## ordered HfS1.5Te0.5 in C2/m, 2D form, 2L
HISS+SOC results
computed smallest direct gap: 0.853 eV

## Ag3PSe4 in Pmn21, chromium substituting for silver (site 2 of 2), 1 of 12 replaced
SCAN+rVV10 results
computed gap between filled and empty levels: 0.118 eV

## BaLa2FeS5 in I4/mcm
HSE06 results
computed gap between filled and empty levels: 1.387 eV
largest spin moment on one atom: 3.406 μB

## ordered RhAs0.5Sb0.5 (001) in P21/c, 5.8 Å thick
HSE06 results
density of states within about 0.2 eV of the Fermi level: 0.561 states/eV per atom